formula & symmetry & case & theory & remark & result \\
\hline
NaMn3O6 & C2/m & - & GGA-PBEsol & - & atomic volume 12 Å³/atom \\
InGa5Te4S2 & Cm & I substituting for Te (site 3 of 4), 25% I & HSE06+D3(BJ) & - & calculated largest energy gap near the Fermi level 0.894 eV; calculated energy separation between the highest filled and lowest empty states 0.000 eV \\
AuCuIn₂Te₄ & I4̄2m, No. 121 & Pb on the Au site (PbAu), sublattice concentration 1/5 & MACE-MPA-0 (machine-learned potential) & - & ΔE_sub 0.6 eV \\
rock-salt InAs & - & neutral In-on-As antisite defect (InAs), 32-atom cell, In-rich growth conditions & GGA-PBEsol & doubtful & formation energy E_f 0.0 eV \\